Simulation summary

Within PET-OMat-S (machine-learned potential), a neutral silicon monovacancy (site 12 of 13) in SnSi₁₃ (Cm, monoclinic) (supercell size: 42 atoms, chemical potential limit: Sn-rich) is found to have an E_f of 3.63 eV.
A neutral scandium monovacancy in LiCoSc₂ (Fm3̄m, cubic) (32-atom supercell, elemental reference states) was studied in r²SCAN, where its E_f equals 2.20 eV.
A neutral Si vacancy (site 3 of 6) in Si3CGe2 (Cm) (36-atom cell, from the pure elements) was studied in PET-OMat-S (machine-learned potential), where its E_f equals 1.27 eV.
A neutral zirconium monovacancy in Zr₄H₇O (P4̄3m, cubic) (24-atom supercell, elemental reference states) was studied in GGA-PBE, where its E_f equals 2.85 eV.
A neutral arsenic monovacancy (site 1 of 5) in Al₆PAs₅ (Cm, monoclinic) (24-atom supercell, elemental reference states) was studied in DFT-LDA, where its E_f equals 3.82 eV.
A neutral tin-on-silicon antisite in ordered Sn₀.₅Si₀.₅O₂ (Cmmm, orthorhombic) (+1% equibiaxial strain parallel to (001) ({001} of the underlying tetragonal lattice), 24-atom simulation cell, pure elements as reservoirs) was studied in GGA-PBEsol (remark: doubtful), where its E_f equals 2.92 eV.
A neutral Al vacancy in V2AlC MAX phase (P63/mmc) (32-atom cell, from the pure elements) was studied in GGA-PBEsol, where its E_f equals 3.14 eV.
Within GGA-PBE, a neutral Ni vacancy in TiNiSi2 (P4/mmm) (32-atom cell, from the pure elements) is found to have an E_f of 0.97 eV.
A neutral indium monovacancy (next to 1 As and 3 P) in In₂AlP₂As (P3m1, trigonal) (24-atom supercell, elemental reference states) was studied in GGA-PBEsol (remark: doubtful: it includes the strain energy of another functional's geometry), where its E_f equals 3.59 eV.
A neutral gallium monovacancy (next to 4 Sb) in ordered In₀.₅Ga₀.₅As₀.₂₅Sb₀.₇₅ (P1, triclinic) (32-atom supercell, elemental reference states) was studied in GGA-PBEsol, where its E_f equals 2.02 eV.
Within GGA-PBEsol, a neutral nickel monovacancy in CoNiSi₄ (P4/mmm, tetragonal) ((001) biaxial strain ε = -2%, 24-atom cell, relative to the pure elements) is found to have an E_f of 2.74 eV.
Within optB88-vdW, a neutral selenium monovacancy in NiTeSe (P3m1, trigonal) (27-atom supercell, elemental reference states) (remark: doubtful: it includes the strain energy of another functional's geometry) is found to have an E_f of 1.13 eV.
A neutral ruthenium monovacancy (site 3 of 4) in TaNb₂Ru₉ (P4/mmm, tetragonal) (24-atom supercell, elemental reference states) was studied in GGA-PBE, where its E_f equals 2.40 eV.
Within PET-OMat-S (machine-learned potential), a neutral tantalum monovacancy (next to 4 Ge, 2 Si and 6 Ta) in ordered TaSi₀.₅Ge₀.₅ (Pmm2, orthorhombic) (32-atom supercell, elemental reference states) is found to have an E_f of 1.64 eV.
A neutral gallium self-interstitial in zinc-blende GaP (F4̄3m, cubic) (supercell size: 32 atoms, chemical potential limit: P-rich) was studied in PBE+D3 (remark: doubtful: the cell isn't fully relaxed), where its E_f equals 4.85 eV.
Within DFT-LDA, a neutral tin-on-magnesium antisite (site 1 of 7) in Mg₁₄SnSb (Amm2, orthorhombic) (32-atom supercell, elemental reference states) (remark: doubtful: it includes the strain energy of another functional's geometry) is found to have an E_f of -0.37 eV.
A neutral Sn interstitial in Sn2CGe (P-4m2) (32-atom cell, from the pure elements) was studied in PBE+D3(BJ) (remark: doubtful: it includes the strain energy of another functional's geometry), where its E_f equals 1.56 eV.
A neutral In vacancy (site 1 of 4) in In4AlAs5 (Cm) (30-atom cell, from the pure elements) was studied in PBE+D3 (remark: doubtful: it includes the strain energy of another functional's geometry), where its E_f equals 3.01 eV.
A neutral tellurium monovacancy (site 3 of 7) in GeBi₃SbTe₇ (P3m1, trigonal) (36-atom supercell, elemental reference states) was studied in rev-vdW-DF2 (remark: doubtful), where its E_f equals 1.63 eV.
A neutral titanium-on-aluminum antisite (next to 8 Al and 4 Ti) in Ti₄Nb₃Al₉ (P4/mmm, tetragonal) (32-atom supercell, elemental reference states) was studied in PET-OMAD-S (machine-learned potential), where its E_f equals -0.64 eV.
Neutral interstitial hydrogen in NbC (P6₃/mmc, hexagonal) (supercell size: 36 atoms, chemical potential limit: Nb-rich) was studied in GGA-PBE, where its E_f equals 1.02 eV.
Within MACE-MPA-0 (machine-learned potential), a neutral O vacancy (next to 1 Ti) in tetragonal BaTiO3 (P4mm) (30-atom cell, from the pure elements) is found to have an E_f of 5.01 eV.
A neutral Cu-on-Si antisite in CuAlSiSe4 (I-4) (35-atom cell, from the pure elements) was studied in PET-OMat-S (machine-learned potential), where its E_f equals 2.00 eV.
Neutral interstitial hydrogen in ordered Ga₀.₁₂₅Al₀.₈₇₅N (Pmm2, orthorhombic) (32-atom supercell, elemental reference states) was studied in GGA-PBE (remark: doubtful: it includes the strain energy of another functional's geometry), where its E_f equals 3.16 eV.
Within GGA-PBEsol, a neutral indium-on-scandium antisite (site 2 of 3) in ordered In₀.₅Ga₀.₁₂₅Sc₀.₃₇₅N (P3m1, trigonal) (48-atom supercell, elemental reference states) is found to have an E_f of 3.69 eV.
Within WC, a neutral bismuth monovacancy in Laves phase CsBi₂ (Fd3̄m, cubic) (supercell size: 24 atoms, chemical potential limit: Cs-rich) (remark: doubtful: it includes the strain energy of another functional's geometry) is found to have an E_f of 0.30 eV.
Within DFT-LDA, a neutral sodium monovacancy (site 3 of 3) in Na₃BiO₄ (P2/c, monoclinic) (32-atom supercell, elemental reference states) (remark: doubtful: it includes the strain energy of another functional's geometry) is found to have an E_f of 4.63 eV.
A neutral antimony-on-aluminum antisite (next to 3 P and 1 Sb) in ordered AlP₀.₅Sb₀.₅ (R3m, rhombohedral) (28-atom supercell, elemental reference states) was studied in GGA-PBE (remark: doubtful), where its E_f equals 1.64 eV.
Within optB88-vdW, a neutral selenium monovacancy in ordered ZnSe₀.₅Te₀.₅ (R3m, rhombohedral) (28-atom supercell, elemental reference states) (remark: doubtful: it includes the strain energy of another functional's geometry) is found to have an E_f of 3.01 eV.
Within GGA-PBE, neutral interstitial oxygen in ordered Sc₀.₅Ga₀.₅N (Cm, monoclinic) ((112̄0) biaxial strain ε = +1%, 32-atom cell, relative to the pure elements) is found to have an E_f of -0.45 eV.
Within rSCAN, a neutral ruthenium monovacancy in Ru₃RhAl₄ (Im3̄m, cubic) (32-atom supercell, elemental reference states) is found to have an E_f of 1.62 eV.
A neutral phosphorus-on-arsenic antisite in ordered In₀.₅Ga₀.₅P₀.₅As₀.₅ (C222, orthorhombic) (-2.4% biaxial strain in the (110) plane of the ordered structure, 32-atom supercell, referenced to the pure elements) was studied in r²SCAN (remark: doubtful: it includes the strain energy of another functional's geometry), where its E_f equals -0.03 eV.